DFT results

The reaction O-Cu(acac)* + HCOOH → O-Cu(O2CH)* + Hacac (co-reactant's ligand exchange; following O-H* + Cu(acac)2 → O-Cu(acac)* + Hacac; the grafted Cu is bonded to one O of the surface) on α-cristobalite SiO2(101) with 4.9 single silanols per nm² (1.63 nm² cell) was studied in ωB97M-V//r2SCAN+rVV10 (remark: r2SCAN+rVV10 missed its lab check on barriers; a higher saddle may lie on the way), where its forward reaction barrier from the adsorbed state equals 1.09 eV, its TS energy vs. separated reactants equals 0.07 eV, its activation energy of the reverse reaction starting from the adsorbed products equals 0.29 eV and its overall barrier height, largest energy difference between any state and a later, higher one, counting desorption equals 2.09 eV.